DFT results

1. TiSi2 (titanium silicide) (space group Cmcm), silicon-site vacancy (V_Si), lowest among the forms found for sites of Wyckoff multiplicity 4 and point symmetry m2m: r²SCAN relaxation volume (108-site supercell) -3.2 Å³
2. diamond-cubic Ge (space group Fd-3m), interstitial O next to interstitial O, in its lowest form at each charge: DD-r2SCAN relaxation volume (charge 0) 22.0 Å³, slope of the formation energy with tensile biaxial strain in the (001) plane (charge 0, minimum over orientations) -134 meV/%, slope of the formation energy with tensile biaxial strain in the (001) plane (charge 0, maximum over orientations) -131 meV/%, slope of the formation energy with tensile strain under uniaxial stress along [110] (charge 0, minimum over orientations) -115 meV/%, slope of the formation energy with tensile strain under uniaxial stress along [110] (charge 0, maximum over orientations) -16 meV/%
3. AlN (aluminum nitride), zirconium–vacancy complex (Zr_Al–V_N), ground-state configuration in each charge state: r²SCAN (remark: not checked against measurements) relaxation volume (charge 0) 6.4 Å³, slope of the formation energy with tensile biaxial strain in the (001) plane (charge 0) -170 meV/%, slope of the formation energy with tensile strain under uniaxial stress along [100] (charge 0, minimum over orientations) -96 meV/%, slope of the formation energy with tensile strain under uniaxial stress along [100] (charge 0, maximum over orientations) -43 meV/%
4. InP (indium phosphide), phosphorus-site vacancy (V_P), ground-state configuration in each charge state: HSE relaxation volume (charge +1, Fermi level at the valence band top) -7.4 Å³, relaxation volume (charge +1, Fermi level at the conduction band bottom) 6.8 Å³, slope of the formation energy with tensile biaxial strain in the (001) plane (charge +1, Fermi level at the valence band top, minimum over orientations) 14 meV/%, slope of the formation energy with tensile biaxial strain in the (001) plane (charge +1, Fermi level at the valence band top, maximum over orientations) 61 meV/%, slope of the formation energy with tensile strain under uniaxial stress along [110] (charge +1, Fermi level at the valence band top, minimum over orientations) -9 meV/%, slope of the formation energy with tensile strain under uniaxial stress along [110] (charge +1, Fermi level at the valence band top, maximum over orientations) 68 meV/%
5. Si, substitutional magnesium impurity (Mg_Si), ground-state configuration in each charge state: DD-r2SCAN relaxation volume (charge -2, Fermi level at the valence band top) 10.7 Å³, relaxation volume (charge -2, Fermi level at the conduction band bottom) 16.2 Å³, slope of the formation energy with tensile biaxial strain in the (001) plane (charge -2, Fermi level at the valence band top) -84 meV/%, slope of the formation energy with tensile strain under uniaxial stress along [110] (charge -2, Fermi level at the valence band top) -39 meV/%
6. ordered Hf0.5Zr0.5O2 (space group Pc), aluminum–vacancy complex (Al_Zr–V_O), ordered alloy, lowest-energy configuration for each charge state: HSE (remark: not checked against measurements) relaxation volume (charge -1, Fermi level at the valence band top) -6.2 Å³, relaxation volume (charge -1, Fermi level at the conduction band bottom) -7.9 Å³, slope of the formation energy with tensile biaxial strain in the (001) plane (charge -1, Fermi level at the valence band top) 83 meV/%, slope of the formation energy with tensile strain under uniaxial stress along [100] (charge -1, Fermi level at the valence band top) 27 meV/%
7. Pt, zirconium-vacancy complex (Zr_Pt–V_Pt), in the lowest-energy configuration along its migration path: GGA-PBEsol (remark: a rival form or path lies close; this method missed its lab check) relaxation volume -2.7 Å³
8. monoclinic ZrO2 (space group P21/c), interstitial O next to interstitial O, in its lowest form at each charge: DD-r2SCAN (remark: not checked against measurements) relaxation volume (charge +2, Fermi level at the valence band top) 8.2 Å³, relaxation volume (charge +2, Fermi level at the conduction band bottom) 8.8 Å³, slope of the formation energy with tensile biaxial strain in the (001) plane (charge +2, Fermi level at the valence band top) -60 meV/%, slope of the formation energy with tensile strain under uniaxial stress along [100] (charge +2, Fermi level at the valence band top) 1 meV/%
9. InGaZnO4 (indium gallium zinc oxide) (space group P2/m), nitrogen–vacancy complex (N_O–V_In), ordered cations, ground-state configuration in each charge state: DD-r2SCAN (remark: depends on the cell's size; not checked against measurements) relaxation volume (charge +2, Fermi level at the valence band top) 13.4 Å³, relaxation volume (charge +2, Fermi level at the conduction band bottom) 20.7 Å³, slope of the formation energy with tensile biaxial strain in the (001) plane (charge +2, Fermi level at the valence band top) 222 meV/%, slope of the formation energy with tensile strain under uniaxial stress along [100] (charge +2, Fermi level at the valence band top) -14 meV/%
10. Mo, hydrogen interstitial defect (H_i), in the lowest-energy configuration along its migration path: GGA-PBEsol (remark: this method missed its lab check) relaxation volume 2.9 Å³
11. B2 RuAl, molybdenum-on-aluminum substitution (Mo_Al): GGA-PBEsol (remark: not checked against measurements) relaxation volume 2.8 Å³, slope of the formation energy with tensile biaxial strain in the (001) plane -40 meV/%, slope of the formation energy with tensile strain under uniaxial stress along [100] -13 meV/%
12. TiN (titanium nitride) (space group Fm-3m), chlorine interstitial defect (Cl_i), energetically most favorable site, Cl dislodges N and takes its place, 6 Ti and 6 N around Cl, host N moved off regular sites: r²SCAN (remark: rough, from a coarse k-mesh) relaxation volume 23.0 Å³
13. sinoite (Si2N2O), oxygen-on-nitrogen antisite defect (O_N), ground-state configuration in each charge state: HSE (remark: not checked against measurements) relaxation volume (charge +1, Fermi level at the valence band top) -4.8 Å³, relaxation volume (charge +1, Fermi level at the conduction band bottom) 4.5 Å³, slope of the formation energy with tensile biaxial strain in the (001) plane (charge +1, Fermi level at the valence band top) 67 meV/%, slope of the formation energy with tensile strain under uniaxial stress along [100] (charge +1, Fermi level at the valence band top) 28 meV/%
14. NiAl (space group Pm-3m), In on Al's site: r²SCAN relaxation volume (216-site supercell) 7.5 Å³, distance from the defect atom to the nearest Ni atom 2.58 Å, Bader charge of the In defect atom 0.19 e
15. Ru (space group Fm-3m), Al_Ru at the ISF on the (111) plane: r2SCAN (VASP) relaxation volume (far from the fault) 1.1 Å³
16. anatase TiO2, fluorine-on-oxygen substitution (F_O), ground-state configuration in each charge state: HSE (remark: not checked against measurements) relaxation volume (charge +1, Fermi level at the valence band top) 2.2 Å³, relaxation volume (charge +1, Fermi level at the conduction band bottom) 1.9 Å³, slope of the formation energy with tensile biaxial strain in the (001) plane (charge +1, Fermi level at the valence band top) -14 meV/%, slope of the formation energy with tensile strain under uniaxial stress along [100] (charge +1, Fermi level at the valence band top, minimum over orientations) -10 meV/%, slope of the formation energy with tensile strain under uniaxial stress along [100] (charge +1, Fermi level at the valence band top, maximum over orientations) -1 meV/%